| Formula | Case | Theory | Remark | Net number of unpaired spins (0.4 Å apart) |
|---|---|---|---|---|
| isolated system of one neutral copper atom and one neutral cesium atom | lowest electronic state found, spin-unrestricted | scalar-relativistic Hartree-Fock | the basis may hold a barely bound electron too tightly; unlike r2SCAN's | 2 |